Simulation summary

| Compound | Symmetry | Case | Method | Remark | Result |
|---|---|---|---|---|---|
| ZrMoN2 | P4/mmm, #123 | - | optB88-vdW | doubtful | average band velocity magnitude at EF 4.646 10⁵ m/s |
| HfPd | P4/nmm, #129 | biaxially strained by +1.5% in the (110) plane | DFT-LDA | doubtful | average band velocity magnitude at EF 2.431 10⁵ m/s |
| CsCl-type YbIn | - | - | TPSS | - | average band velocity magnitude at EF 9.006 10⁵ m/s |
| CdZn | Pm-3m, #221 | - | GGA-PBEsol | doubtful | average band velocity magnitude at EF 13.17 10⁵ m/s |
| IrCo3 | Pm-3m, #221 | - | r2SCAN+rVV10 | - | average band velocity magnitude at EF 4.011 10⁵ m/s; maximum local spin moment 2.072 μ_B |
| SrPdAs | P-6m2, #187 | - | GGA-PBEsol | - | average band velocity magnitude at EF 5.651 10⁵ m/s; G_VRH 32.59 GPa; VRH-averaged elastic modulus E 84.97 GPa; c11 149.4 GPa; c12 81.86 GPa; c13 38.88 GPa |
| AuSn | Pm-3m | - | WC | doubtful | average band velocity magnitude at EF 12.76 10⁵ m/s |
| L12 TiPt3 | Pm-3m, #221 | +1% uniaxial deformation along [001] | rMS-RPBEl | - | average band velocity magnitude at EF 2.882 10⁵ m/s; strain energy Es 1.092 meV/atom; uniaxial stress σ (positive in tension) 2.507 GPa |